Within r2SCAN+D3(BJ), cuprous cyanide (CuCN) [P6mm] (cell parameters taken from AuCN) is found to have a minimum optical phonon frequency ω_min at the Γ point (imaginary modes negative) of 229.8 1/cm.